Al<sub>2</sub>NiO<sub>4</sub> in Cm by r2SCAN+U => density of states effective mass for electrons 6.0 m₀, N<sub>C</sub> (300 K) 3.7e+20 cm^-3, energy offset of the next same-spin conduction band 0.07 eV, valence band DOS mass 11 m₀, N<sub>v</sub> at 300 K 9.6e+20 cm^-3, energy separation to the next valence band of the same spin 0.21 eV